Task: estimate the PBEsol result for Si: the Si(001) surface with 1 C, 1 O and 2 H added, structure 57e422.
Answer: energy from the start 0.18 eV